DFT results

HSE06 predicts that Ba2ScBiN6 (space group P4/mmm) (+1.6% uniaxial strain along [110]) has a near-Fermi-level density of states (DOS, window half-width ≈ 0.2 eV) of 0.790 states/eV per atom, a strain energy Es of -1.566 meV/atom and a uniaxial stress σ (positive in tension) of -1.049 GPa.